crystal  space group  case  theory  remark  result
rhombohedral AuMg₅Ga₄  R-3m, no. 166  -  DFT (PBEsol)  -  N(E) within ~0.2 eV of EF 0.392 states/eV per atom
cubic Sr₂HfMoO₆  Fm-3m, no. 225  -  AM05  -  N(E) within ~0.2 eV of EF 0.425 states/eV per atom
Ti2V2C3N  R-3m  -  r2SCAN+rVV10  -  N(E) within ~0.2 eV of EF 0.438 states/eV per atom
monoclinic SrHfFe₄Ge₄  C2/m, no. 12  -  DFT-LDA  -  N(E) within ~0.2 eV of EF 0.711 states/eV per atom; spin polarization ratio near the Fermi energy -6.29 %; highest spin magnetic moment among all atomic sites 1.741 μ_B
orthorhombic RhPt₃  Pmmn, no. 59  -  r2SCAN meta-GGA  doubtful  N(E) within ~0.2 eV of EF 0.965 states/eV per atom
Mg5NiIn  P4/mmm  -  DFT-LDA  -  N(E) within ~0.2 eV of EF 0.399 states/eV per atom
RhCu  Pm-3m  -  DFT (PBEsol)  -  N(E) within ~0.2 eV of EF 1.397 states/eV per atom; Fermi velocity averaged over the Fermi surface 3.138 10⁵ m/s; spin polarization ratio near the Fermi energy -17.88 %; shear modulus (VRH average) 50.14 GPa; Hill-averaged Young's modulus 139.7 GPa; elastic stiffness constant C11 223.6 GPa
cubic V₆GaPt  Pm-3, no. 200  -  DFT (PBEsol)  -  N(E) within ~0.2 eV of EF 1.428 states/eV per atom
orthorhombic Mn₂NbB₄  Immm, no. 71  -  MS-B86bl  -  N(E) within ~0.2 eV of EF 0.295 states/eV per atom; spin polarization ratio near the Fermi energy -28.11 %; highest spin magnetic moment among all atomic sites 2.186 μ_B
orthorhombic BaSrCuP₂  Cmc2₁, no. 36  under biaxial strain of +1% in the (001) plane  r2SCAN meta-GGA  -  N(E) within ~0.2 eV of EF 0.584 states/eV per atom; strain-induced change in total energy 1.183 meV atom⁻¹; ⟨σ∥⟩ (tension positive) 0.734 GPa
rhombohedral Mo₃Ru₃Ga₂  R3m, no. 160  under biaxial strain of +3% in the (0001) plane  mBEEF  -  N(E) within ~0.2 eV of EF 0.289 states/eV per atom
Sc4RhCu2In  R-3m  -  r2SCAN meta-GGA  -  N(E) within ~0.2 eV of EF 0.605 states/eV per atom
NbVFe6  P-6m2  -  r2SCAN meta-GGA  doubtful: it relaxed to a cell whose proportions differ from the given one's by over 8%  N(E) within ~0.2 eV of EF 0.691 states/eV per atom; spin polarization ratio near the Fermi energy -63.23 %; highest spin magnetic moment among all atomic sites 2.537 μ_B
orthorhombic Co₅Ni  Cmmm, no. 65  -  r2SCAN+rVV10  -  N(E) within ~0.2 eV of EF 0.872 states/eV per atom; spin polarization ratio near the Fermi energy -69.82 %; highest spin magnetic moment among all atomic sites 1.962 μ_B
V5CrRu4  P4/mmm  -  DFT (PBEsol)  -  N(E) within ~0.2 eV of EF 1.177 states/eV per atom; shear modulus (VRH average) 102.0 GPa; Hill-averaged Young's modulus 271.8 GPa; elastic stiffness constant C11 411.2 GPa; elastic stiffness constant C12 194.7 GPa; elastic stiffness constant C13 205.6 GPa
W2NbAl5  I4/mmm  -  DFT (PBEsol)  -  N(E) within ~0.2 eV of EF 0.546 states/eV per atom; shear modulus (VRH average) 59.05 GPa; Hill-averaged Young's modulus 158.1 GPa; elastic stiffness constant C11 207.1 GPa; elastic stiffness constant C12 190.8 GPa; elastic stiffness constant C13 105.3 GPa
CoSc2O  R-3m  -  DFT (PBEsol)  -  N(E) within ~0.2 eV of EF 0.676 states/eV per atom; Fermi velocity averaged over the Fermi surface 3.137 10⁵ m/s; shear modulus (VRH average) 60.45 GPa; Hill-averaged Young's modulus 158.5 GPa; elastic stiffness constant C11 231.0 GPa; elastic stiffness constant C12 86.48 GPa
rhombohedral La₂Rh  R-3m, no. 166  -  vdW-DF-C09  -  N(E) within ~0.2 eV of EF 1.038 states/eV per atom; Fermi velocity averaged over the Fermi surface 3.843 10⁵ m/s
tetragonal Ga₅As₂Bi₃  I-4m2, no. 119  -  DFT-LDA  -  N(E) within ~0.2 eV of EF 0.085 states/eV per atom
cubic V₂CrFe  Fm-3m, no. 225  shear strain of +4.5% between the [110] and [001] directions  AM05  -  N(E) within ~0.2 eV of EF 0.494 states/eV per atom; Fermi velocity averaged over the Fermi surface 2.716 10⁵ m/s
tetragonal Mn₃Al₄  I4/mmm, no. 139  -  TASK  -  N(E) within ~0.2 eV of EF 0.391 states/eV per atom; spin polarization ratio near the Fermi energy -44.04 %; highest spin magnetic moment among all atomic sites 3.616 μ_B
tetragonal Fe₈Ag  I4/mmm, no. 139  -  DFT (PBEsol)  -  N(E) within ~0.2 eV of EF 1.054 states/eV per atom; spin polarization ratio near the Fermi energy -11.17 %; highest spin magnetic moment among all atomic sites 2.414 μ_B
cubic BaPtZn₃  Pm-3m, no. 221  -  LAK  -  N(E) within ~0.2 eV of EF 0.398 states/eV per atom
tetragonal Sr₂Au₃ZnGa₄  P-4m2, no. 115  -  WC  -  N(E) within ~0.2 eV of EF 0.427 states/eV per atom
tetragonal Co₂NiAl₅  I4mm, no. 107  -  HSE06 hybrid DFT  -  N(E) within ~0.2 eV of EF 0.372 states/eV per atom
In2AsP  P4/mmm  +1.5% shear strain between [001] and [110]  r2SCAN meta-GGA  -  N(E) within ~0.2 eV of EF 0.550 states/eV per atom
tetragonal Mo₄CrMn₃  P4/mmm, no. 123  -  mBEEF  doubtful  N(E) within ~0.2 eV of EF 0.916 states/eV per atom; spin polarization ratio near the Fermi energy 34.91 %; highest spin magnetic moment among all atomic sites 2.859 μ_B
tetragonal YMnPdP₂  I-4m2, no. 119  in the YMnNiP₂ lattice  HSE06 hybrid DFT  -  N(E) within ~0.2 eV of EF 0.250 states/eV per atom
orthorhombic RuCuAl  Imma, no. 74  uniaxially strained by +1% along [001], zero transverse strain  DFT (PBEsol)  -  N(E) within ~0.2 eV of EF 0.838 states/eV per atom; spin polarization ratio near the Fermi energy -17.28 %; highest spin magnetic moment among all atomic sites 0.468 μ_B; strain-induced change in total energy 1.091 meV atom⁻¹; uniaxial stress (+ tensile, − compressive) 3.168 GPa
orthorhombic Co₂IrNi₂Al₅  Amm2, no. 38  -  vdW-DF-cx  -  N(E) within ~0.2 eV of EF 0.525 states/eV per atom
orthorhombic Cu₃Co₂PtNi₂  Fmmm, no. 69  -  r2SCAN meta-GGA  -  N(E) within ~0.2 eV of EF 0.575 states/eV per atom; spin polarization ratio near the Fermi energy -54.88 %; shear modulus (VRH average) 76.28 GPa; Hill-averaged Young's modulus 202.2 GPa; highest spin magnetic moment among all atomic sites 2.078 μ_B; VRH Poisson's ratio 0.325
IrAgZnGa  F-43m  -  SCAN+rVV10  -  N(E) within ~0.2 eV of EF 0.339 states/eV per atom; Fermi velocity averaged over the Fermi surface 8.861 10⁵ m/s